rubidium calcium thorium selenide Rb2CaThSe4 [#10]
functional: r2SCAN
theoretical maximum bandgap in the neighbourhood of the Fermi energy: 2.410 eV
theoretical energy gap between occupied and unoccupied states: 2.410 eV

CsRbZn2P2 [P-3m1], (11-20) surface, 6.1 Å film
functional: HISS
theoretical lowest direct band-gap energy E_dir: 1.907 eV

nickel tin arsenide Ni5SnAs2 [#71], (001) surface plane, 16.7 Å film
functional: WC
remark: doubtful: it includes the strain energy of another functional's geometry
surface energy γ: 1.4 J m⁻²

TlLi2AsSe2S2 [#42]
functional: SCAN0
mixing enthalpy with respect to I-42m Li2TlAsS4 and I-42m Li2TlAsSe4: 3.610 meV/atom